Within r²SCAN+D3(BJ), Al5As4GaSb2 [P3m1, No. 156] (remark: doubtful: it includes the strain energy of another functional's geometry) is found to have a mixing enthalpy with respect to P3m1 Ga3SbAs2 and P3m1 Al3SbAs2 of 10.39 meV atom⁻¹.